compound  symmetry  case  theory  remark  unpaired electrons (charge 0)  unpaired electrons (charge -1)  unpaired electrons (charge -2)
PtP2O6  Pmna  O interstitial  r2SCAN with HSE06 band edges  further charges may be stable  0.00  1  0.00